First-principles data

PtTe7Se32 in P1 | r²SCAN+rVV10 | energy of formation: 0.08 eV/atom
barium silver oxide (Ba6AgO2) in R-3 | HSE06 | theoretical band gap: 0.00 eV
Mg32MoPt16Sn15 intermetallic in P1 | r2SCAN | density: 7.75 g/cm³ | energy above competing phases: 41 meV/atom | cohesive energy: 3.70 eV/atom | states at Fermi level: 0.27 per eV per atom
Ag6AuSn in Pmm2 | r²SCAN+rVV10 | net moment: 0.00 μB/atom
Ca2Mg2P3 in C2/m | r²SCAN+rVV10 | energy of formation: -1.14 eV/atom
B4C in Cm, (31-1) surface | r²SCAN+rVV10 (remark: may be polar) | surface energy: 3.46 J/m2
lithium gallium sulfide (LiGaS2) in Pna2_1 | r2SCAN | density: 2.91 g/cm³ | energy above competing phases: -103 meV/atom | cohesive energy: 3.77 eV/atom; vs experiment: density = 2.94 g/cm³ (calculated X-ray density)
(102) Ga4GeSb2Te surface in I-4, against: water | r²SCAN+rVV10 | semilocal ionisation energy: 4.68 eV | semilocal electron affinity: 3.97 eV
(10-10) wurtzite LiBr surface | r²SCAN+rVV10 | semilocal electron affinity: 1.69 eV | semilocal ionisation energy: 7.43 eV
Zn7Si9Sb16 in P-4 | r2SCAN | bulk modulus: 53 GPa
Pd4Au3Zn intermetallic in I4/mmm | r2SCAN | bulk modulus: 154 GPa
erbium vanadium oxide (ErV3O9) in C2/c | HSE06 (remark: 4f levels left out) | theoretical band gap: 4.26 eV
barium zinc tin sulfide (BaZnSnS4) in Fdd2 | r²SCAN+rVV10 | bulk modulus: 38 GPa
Hf6C5N in C2/m, dilute Sr solute | r2SCAN | heat of solution of Sr on Hf's site: 3.43 eV | heat of solution of Sr on Hf's site at saturation: 3.72 eV | change of volume by one atom of Sr on Hf's site: 10.5 Å³
In2SbHSe2 in P21/m, no spin | r²SCAN+rVV10 | volume: 27.6 Å³/atom
silver mercury gallium telluride (AgHg2GaTe4) in I-42m, gap: HSE06, wavelength: 589, thickness: 500 | r²SCAN+rVV10 with independent particles and HSE06's gap | spread of the onset of absorption between polarisations: 0.04 eV | absorption coefficient at 589 nm: 16.67 per μm | limiting solar efficiency of a film 500 nm thick: 18.7 % | electronic permittivity by independent particles: 11.07